First-principles data

trigonal NaLiHfF6 (P312, No. 149) by PET-MAD-S 1.6 (machine-learned potential) → G_H 29.96 GPa, E_VRH 76.15 GPa, single-crystal elastic constant C11 83.75 GPa, single-crystal elastic constant C12 33.06 GPa, single-crystal elastic constant C13 42.39 GPa, single-crystal elastic constant C33 100.5 GPa
orthorhombic Rh2Ni3 (Immm, No. 71) by SevenNet-l3i5 (machine-learned potential) → G_H 77.34 GPa, E_VRH 208.4 GPa, isotropic Poisson ratio (VRH) 0.347, longitudinal wave speed c_L in a polycrystal 5.690 km/s, speed of sound (shear waves, polycrystal) 2.751 km/s, θ_D from elastic constants 397.6 K
Li2BaTiO4 (I-42m) by SevenNet-l3i5 (machine-learned potential) → G_H 29.31 GPa, E_VRH 76.96 GPa, single-crystal elastic constant C11 117.7 GPa, single-crystal elastic constant C12 56.79 GPa, single-crystal elastic constant C13 43.84 GPa, single-crystal elastic constant C33 97.75 GPa
monoclinic HfZrNiS4 (Cm, No. 8) by N12 → G_H 45.35 GPa, E_VRH 114.2 GPa, highest Γ-point phonon frequency of the simulation cell 390.2 1/cm, E_mix (ref. Zr2NiS4 and Hf2NiS4, both Cm) 2.587 meV atom⁻¹, isotropic Poisson ratio (VRH) 0.258, longitudinal wave speed c_L in a polycrystal 4.846 km/s
orthorhombic SnSi4C (Imm2, No. 44) by PET-OMat-S (machine-learned potential) → G_H 49.13 GPa, E_VRH 125.0 GPa, isotropic Poisson ratio (VRH) 0.273, empirical Vickers hardness estimate 7.419 GPa, longitudinal wave speed c_L in a polycrystal 6.626 km/s, speed of sound (shear waves, polycrystal) 3.705 km/s
In5Ga2N7 (I-4m2) by PET-OMAD-S (machine-learned potential) → G_H 58.53 GPa, E_VRH 154.4 GPa, single-crystal elastic constant C11 236.8 GPa, single-crystal elastic constant C12 65.94 GPa, single-crystal elastic constant C13 121.0 GPa, single-crystal elastic constant C33 188.4 GPa
rhombohedral TaNbCuAl3 (R3m, No. 160) by DFT (PBEsol) → G_H 124.6 GPa, E_VRH 299.3 GPa, single-crystal elastic constant C11 324.7 GPa, single-crystal elastic constant C12 73.77 GPa, single-crystal elastic constant C13 87.52 GPa, single-crystal elastic constant C33 357.4 GPa
orthorhombic KRbAsOF5 (Imm2, No. 44) by DFT (PBEsol) → G_H 8.13 GPa, E_VRH 21.23 GPa, highest Γ-point phonon frequency of the simulation cell 845.2 1/cm, E_mix (ref. Rb2AsOF5 and K2AsOF5, both I4mm) 2.951 meV atom⁻¹, isotropic Poisson ratio (VRH) 0.306, longitudinal wave speed c_L in a polycrystal 2.913 km/s